First-principles data

According to r2SCAN+D3(BJ), HfSeS [P-3m1] ((4,4) superlattice) has a lattice thermal conductivity (κxx + κyy + κzz)/3 at room temperature of 8.682 W/m·K, an in-plane (⊥ c) lattice thermal conductivity at room temperature of 12.41 W/m·K, a lattice thermal conductivity parallel to c (300 K) of 1.225 W/m·K and an average lattice thermal conductivity of the isotopically pure crystal at room temperature of 8.784 W/m·K.